Simulation summary

Crystal; Space group; Case; Functional; Cleavage energy [J/m2]
CuSe2Cl; P21/c; atomically thin sheet, thickness of 5 layers; rVV10; 0.38
scandium sulfide (Sc2S3); P-3m1; atomically thin sheet, thickness of 3 layers; r2SCAN+D3(BJ); 0.31
α-ZrI2; -; atomically thin sheet, thickness of 2 layers; PET-MAD-S 1.6+D3(BJ) (machine-learned potential); 0.29
TiSnTaS6; Cm; sheet, 1 layer; rVV10; 0.40